Computed values

r²SCAN+U ΔSCF, scaled to measurement gives K2LiGdH6 (space group Fm-3m) (remark: in a strongly distorted host) an estimated lowest 4f→5d absorption energy of Ce³⁺ of 2.16 eV.

evGW0 predicts that monoclinic Ag2MgSiSe3S (space group Cm) has a calculated Eg of 2.37 eV.

PBEsol gives monoclinic MgTi3V2Si2O16 (space group C2/m) a rigidity modulus of 60 GPa and a Young's modulus (Y) of 147 GPa.

r2SCAN predicts that CsBa2TcO6 (space group P21/c) has a ΔHf of -2.23 eV per atom.

r2SCAN predicts that tetragonal K2HgTe(1 1 3) (space group P4/mmm) has an ionization potential of 3.57 eV.

HSE06 predicts that orthorhombic PbGa2O4 (space group Ama2) has a ΔHf of -1.71 eV per atom.

r2SCAN gives NaSr2SbO4 (space group Pmn21) a calculated Eg of 3.13 eV.

r²SCAN+rVV10 gives KWO3 (space group P63/mmc) a magnetization M of 0.00 μ_B/atom.

r2SCAN predicts that orthorhombic Be2TaN3 (space group Cmc2_1) has a compression modulus of 169 GPa.

HSE06 gives orthorhombic RbCaCl3 (space group Pnma) a calculated Eg of 6.94 eV.

r²SCAN+rVV10 gives GaClF2 (space group P21/c) a ΔHf of -2.37 eV per atom.

r²SCAN+rVV10 gives monoclinic BaSr2As2S6(0 1 0) (space group Cc) (against: CdTe) an ionization potential (semilocal DFT) of 4.89 eV and an EA (semi-local DFT) of 2.48 eV.